Within r2SCAN+rVV10, Mo$_{5}$NiP$_{2}$ (space group Ima2, #46) is found to have an average volume per atom of 13.7 Å³/atom.
CaMgFeTe$_{3}$ (space group P2$_{1}$/m, #11) was studied in DFT (r2SCAN), where its average volume per atom equals 31.0 Å³/atom.